Simulation summary

wurtzite GaN with Er on 50% of the cation sites, stress-free, one quasi-random Ga24Er24N48 cell / HSE06 (remark: the same calculation in r2SCAN+rVV10 missed its lab check) / optical permittivity perpendicular to c: 5.58 / optical permittivity along c: 5.74
wurtzite GaN co-doped with Be (16.7% of cation sites) and Sn (16.7% of cation sites), zero stress, one Ga₃₂Be₈Sn₈N₄₈ special quasirandom structure (SQS) / r2SCAN+rVV10 (remark: this method missed its lab check) / optical permittivity perpendicular to c: 5.75 / optical permittivity along c: 5.96
wurtzite AlN with Sc on 25% of the cation sites, with the dopants confined to every second basal plane, stress-free, Al36Sc12N48 cell / r2SCAN (remark: the same calculation in r2SCAN+rVV10 missed its lab check) / optical permittivity perpendicular to c: 4.82 / optical permittivity along c: 4.92
Y-doped wurtzite Al₀.₇₅Sc₀.₂₅N with Y on 16.7% of cation sites, (0001)-oriented film at +1% biaxial strain, single Al₂₈Sc₁₂Y₈N₄₈ special quasirandom structure / LDA (remark: the same calculation in r2SCAN+rVV10 missed its lab check) / optical permittivity perpendicular to c: 5.71 / optical permittivity along c: 5.97